Compound	System	Method	Remark	Energy of substitution [eV]
NaCl-type GaTe	N_{Te} defect, 1 out of 16	mBEEF	doubtful: it includes the strain energy of another functional's geometry	1.41